DFT results

| crystal | system | theory | remark | result |
|---|---|---|---|---|
| low-density non-crystalline InGaZnO4 (mass density 5.24 g/cm³) | O atom (bonded to 1 In, 1 Ga and 2 Zn; 1.93 Å from the defect) at an O vacancy (charge +2; the missing O was bonded to 1 Ga and 3 Zn; nearest metals Zn at 1.8 Å, Ga at 2.0 Å, Zn at 2.8 Å, Zn at 2.8 Å and In at 3.5 Å) | r²SCAN | not checked against measurements; a learned potential made the glass; includes a lasting rearrangement of the glass; without the cell's charged background, about 0.2 eV higher per unit of positive charge; with the core hole its sign may differ | initial-state O 1s binding-energy shift (relative to its element's mean in the defect-free film) -0.31 eV; initial-state O 1s binding-energy shift (relative to the same atom without the defect) 0.02 eV |
| amorphous In-Ga-Zn oxide (In:Ga:Zn = 4:2:3) | Ga atom (with a share of the trapped electrons; neighbours O at 1.85, 1.90 and 1.95 Å; nearest metal In at 2.61 Å; 2.29 Å from the defect) at interstitial H (charge -1; as a hydroxyl; nearest metals Zn at 2.3 Å, Ga at 2.3 Å, Zn at 2.6 Å, Zn at 2.7 Å and In at 2.7 Å) | r2SCAN ΔSCF | not checked against measurements; a learned potential made the glass; metals trap two of the electrons, and in HSE06 such forms are almost never as stable as charge +1; without the cell's charged background, about 0.2 eV higher per unit of positive charge | core-level Ga 2p binding-energy shift (relative to its element's mean in the defect-free film) -0.15 eV |
| adlayer of CoCp on Co(0001) | slab area 1.33 × 10⁻¹⁴ cm² per cell | r2SCAN+rVV10//rev-vdW-DF2 | not checked against measurements; its magnetic state may differ from rev-vdW-DF2's | mean formation energy per adsorbate (0.8 per nm², against Co(s), CH4(g) and H2(g)) 5.83 eV; mean formation energy per adsorbate (1.5 per nm², against Co(s), CH4(g) and H2(g)) 5.72 eV; mean formation energy per adsorbate (2.3 per nm², against Co(s), CH4(g) and H2(g)) 5.79 eV; mean formation energy per adsorbate (3.0 per nm², against Co(s), CH4(g) and H2(g)) 5.79 eV; mean formation energy per adsorbate (4.5 per nm², against Co(s), CH4(g) and H2(g)) 6.35 eV; mean formation energy per adsorbate (5.3 per nm², against Co(s), CH4(g) and H2(g)) 6.63 eV |
| F on O's site in amorphous In-Ga-Zn oxide (In:Ga:Zn = 2:1:3) | at an O site originally bonded to Zn at 1.98 Å, Zn at 2.02 Å, In at 2.07 Å, In at 2.23 Å | HSE06 (relaxed in HSE06) | a learned potential made the glass; not checked against measurements; one site in one model | reaction energy of filling the O vacancy (negative if favourable) (from ½F2, charge 0 when empty and +1 when filled, Fermi level at the conduction band minimum) -4.07 eV; reaction energy of filling the O vacancy (negative if favourable) (from ½F2, charge +2 when empty and +1 when filled, Fermi level at the conduction band minimum) -5.32 eV |
| H-covered Si(001)-(2×1) with rebonded SB step edges, apart from the reacting sites | reaction SiF4(g) → SiF3* + F* (dissociative adsorption) at two neighbouring rebonded atoms at a step's foot (bare Si and bare Si), slab model with a 4.73 nm² lateral cell | RPBE//r2SCAN+rVV10 | r2SCAN+rVV10 missed its lab check on barriers | activation barrier (from the adsorbed state) 0.12 eV; transition-state energy (relative to the separated reactants) 0.46 eV; reverse barrier 2.24 eV; overall barrier (largest rise from any state to a later one) 0.46 eV |
| polar Pca2₁ phase of Hf0.5Zr0.5O2 with 6.25 cat.% Ca and 12.5 cat.% Nb | stress-free, one Hf13Zr13Nb4Ca2O64 SQS, monodomain, 1 = long axis, 3 = polarization direction with fluorite as the nonpolar reference | HSE | not checked against measurements | elastic constant C11 306 GPa; elastic constant C22 379 GPa; elastic constant C33 369 GPa; elastic constant C23 122 GPa; elastic constant C13 84 GPa; elastic constant C12 114 GPa |
| 6-atom nickel nucleus on the surface of monolayer WS2 | lowest-energy structure found, unreacted with the surface | rev-vdW-DF2 | the same calculation in r2SCAN+rVV10 missed its lab check; the program warned about an electronic state | binding energy per atom against free atoms (positive if bound) 3.32 eV |
| Ru_W defect in a free-standing 2H-WSe2 monolayer | - | r2SCAN+rVV10 with spin–orbit coupling | such values missed their lab check | transition level above valence band (0/-1) 1.37 eV; transition level below conduction band (0/-1) 0.04 eV; transition level relative to the vacuum level (0/-1) -3.72 eV |